DFT results

[r2SCAN+rVV10] layered hexagonal ZnO doped with 8.33 cat% Be, held flat, on a wurtzite-phase (0001) template at -2% epitaxial strain, single quasirandom Zn₄₄Be₄O₄₈ supercell: average Bader charge per Zn atom = 1.29 e, average Bader charge per Be atom = 1.75 e, average Bader charge per O atom = -1.33 e
[r2SCAN+rVV10] wurtzite Zn₀.₆₇Mg₀.₃₃O:Sc with 8.33% cation-site substitution and 4.17% of cation sites vacant for charge compensation, zero stress, one Zn₂₆Mg₁₆Sc₄O₄₈ special quasirandom structure (SQS): average Bader charge per Zn atom = 1.28 e, average Bader charge per Mg atom = 1.74 e, average Bader charge per Sc atom = 2.05 e, average Bader charge per O atom = -1.44 e
[r2SCAN+rVV10] wurtzite Zn0.67Mg0.33O with In on 4.17% of the cation sites and compensating vacancies on 2.08% of the cation sites, stress-free, one quasi-random Zn29Mg16In2O48 cell: average Bader charge per Zn atom = 1.28 e, average Bader charge per Mg atom = 1.74 e, average Bader charge per In atom = 1.85 e, average Bader charge per O atom = -1.43 e